amorphous In-Ga-Zn oxide (In:Ga:Zn = 1:3:2), O atom (bonded to 2 In and 1 Zn; 2.98 Å from the defect) at an O vacancy (charge +2; the missing O was bonded to 2 Ga and 1 Zn; nearest metals Ga at 2.3 Å, Zn at 2.7 Å, Ga at 3.2 Å, Ga at 3.4 Å and Zn at 3.5 Å) / LAK on r2SCAN geometries (remark: such values missed their lab check; a learned potential made the glass) / oxygen-17 quadrupolar coupling C_Q: 4.12 MHz
YSi [Cmcm], 0.2 atomic percent excess yttrium / RPBE + dilute-defect thermodynamics (remark: the same calculation in r2SCAN missed its lab check on diffusion in compounds) / effective activation energy for diffusion via Y interstitials along the b axis at 300 °C (formation + migration): 6.03 eV